Computed values

Q: What does r2SCAN give for Hf4AlC2P in P-6m2?
A: The P 3p-band center vs. E_F (occupied states) is -3.20 eV.

Q: What does r²SCAN+rVV10 give for NiInZrTe3 in P21/m?
A: The Zr 4d-band center vs. E_F (occupied states) is -2.60 eV, the number of electrons in occupied 5s states per Te atom is 1.7, the Te 5s-band center vs. E_F (occupied states) is -11.56 eV, the number of electrons in occupied 5p states per Te atom is 4.4 and the Te 5p-band center vs. E_F (occupied states) is -3.20 eV.

Task: estimate the r2SCAN result for orthorhombic Yb2FeC4 in Ibam.
Answer: C 2p-band center vs. E_F (occupied states) -4.86 eV

Q: What does r²SCAN+rVV10 give for monoclinic Ag2SnAsTe4 in P2/m?
A: The As 4s-band center vs. E_F (occupied states) is -10.86 eV, the number of electrons in occupied 4p states per As atom is 3.0, the As 4p-band center vs. E_F (occupied states) is -3.92 eV, the number of electrons in occupied 5s states per Te atom is 1.8, the Te 5s-band center vs. E_F (occupied states) is -11.48 eV and the number of electrons in occupied 5p states per Te atom is 4.3.

Task: estimate the r²SCAN+rVV10 result for tetragonal YInBi2 in P4/mmm.
Answer: Bi 6s-band center vs. E_F (occupied states) -11.09 eV, number of electrons in occupied 6p states per Bi atom 3.3 and Bi 6p-band center vs. E_F (occupied states) -3.03 eV

Task: estimate the r2SCAN result for trigonal ScHfCS in P-3m1.
Answer: S 3p-band center vs. E_F (occupied states) -4.92 eV

Q: What does r2SCAN give for rhombohedral Y8As3PSe4 in R-3m?
A: The P 3p-band center vs. E_F (occupied states) is -3.49 eV, the number of electrons in occupied 4p states per Se atom is 4.7 and the Se 4p-band center vs. E_F (occupied states) is -4.83 eV.

Task: estimate the r²SCAN+rVV10 result for monoclinic KCuPuSeS2 in P2_1/m.
Answer: Pu 5f-band center vs. E_F (occupied states) -1.63 eV, number of electrons in occupied 4p states per Se atom 4.7, Se 4p-band center vs. E_F (occupied states) -2.85 eV, number of electrons in occupied 3p states per S atom 4.6 and S 3p-band center vs. E_F (occupied states) -2.93 eV